Simulation summary

isolated neutral Br–Lu atom pair, lowest-energy electronic solution found / scalar-relativistic r²SCAN / highest occupied orbital energy (0.35 Å apart) -5.66 eV / highest occupied orbital energy (0.4 Å apart) -4.76 eV / highest occupied orbital energy (0.45 Å apart) -4.44 eV / highest occupied orbital energy (0.5 Å apart) -4.46 eV / highest occupied orbital energy (0.6 Å apart) -6.04 eV / highest occupied orbital energy (0.7 Å apart) -4.08 eV
amorphous Si3N4 with 4.3 NH2 and 4.3 NH per nm², etch step (*N)3Si(NH2) + HF(g) → (*N)2SiF(NH2) + *NH (HF breaking the Si-N back bond), at the Si that starts bonded to N at 1.73, N at 1.73, N at 1.79 and N at 1.79 Å, whose 1.79 Å bond breaks, 1.16 nm² cell / HSE06-D3(BJ)//r²SCAN+rVV10 (remark: one patch of a glass that a learned potential made; one site of one small amorphous model; the surface is metastable, as it has a lower form) / theoretical gap of the thin slab with its surface states (before the step) 4.34 eV / highest occupied level of the slab (before the step, relative to vacuum) -5.17 eV / lowest unoccupied level of the slab (before the step, relative to vacuum) -0.83 eV